DFT results

TaNb5Se24I2 (space group Cccm); r2SCAN; electron effective mass: 0.51 m_e
CaTlSCl (space group No. 160), sheet, 1-layer; HSE06; electron effective mass: 0.88 m_e
Ga4Se3S (space group C2/m); r²SCAN+rVV10 (remark: doubtful); electron effective mass: 0.21 m_e
Hf2SnS6 (space group No. 162); optB88-vdW; electron effective mass: 0.56 m_e
HgS (space group Pnma); mBJ; electron effective mass: 0.60 m_e [measured: HgS (β, F-43m): electron mass 0.028 m_e]
Cs2SnBrI3 (space group Immm); AM05; electron effective mass: 0.16 m_e
AlPSe3 (space group R3); vdW-DF3-opt2; electron effective mass: 0.29 m_e
Cd4ZnSTeSe3 (space group No. 5); r2SCAN; electron effective mass: 0.10 m_e
SiAsS (space group P-1), sheet, 1 layer; revTPSS; electron effective mass: 0.33 m_e
B5N4P (space group No. 82); mBEEF (remark: doubtful); electron effective mass: 0.36 m_e
HfZrMo2O10 (space group No. 2); r²SCAN+D3(BJ); electron effective mass: 1.28 m_e
Fr5HF4 (space group I4/m); PBEsol; electron effective mass: 0.63 m_e
Ga6Te2Se3S (space group No. 8), sheet, N = 2 layers; rev-vdW-DF2; electron effective mass: 0.25 m_e
In2Sb4Te9 (space group No. 8), sheet, N = 2 layers; rev-vdW-DF2 (remark: doubtful: the gap is so narrow that the bands may be inverted); electron effective mass: 0.28 m_e
ZrS2 (space group R-3m); rVV10; electron effective mass: 0.57 m_e
SrAlGaS4 (space group I222); HSE12 (remark: doubtful); electron effective mass: 0.44 m_e
GaAl3As3Sb (space group No. 156); HISS; electron effective mass: 0.14 m_e
BaSrMn2F12 (space group R-3m); SOGGA11; electron effective mass: 6.26 m_e
MgHgZn6SeSTe6 (space group No. 8); PBEsol; electron effective mass: 0.10 m_e
CuAsSe2 (space group Pna21); r²SCAN+D3(BJ); electron effective mass: 0.66 m_e
ZrHf2SeS5 (space group No. 8); LDA (remark: doubtful); electron effective mass: 0.56 m_e
CaSn2Te3 (space group No. 164); LDA; electron effective mass: 0.15 m_e
PbAt2 (space group No. 166); PBEsol; electron effective mass: 0.20 m_e
Ge2Bi3SbTe8 (space group No. 8); LDA (remark: doubtful); electron effective mass: 0.17 m_e